First-principles data

| Compound | Symmetry | System | Functional | Refractive index n at 589 nm from the HSE06 band structure (below the direct band gap) | Optical birefringence at λ = 589 nm calculated from HSE06 bands (provided ħω is below the direct bandgap) |
|---|---|---|---|---|---|
| scheelite-type ScVO4 | I41/a | wavelength: 589 | HSE06 with independent particles, at 589 nm | 2.33 | 0.188 |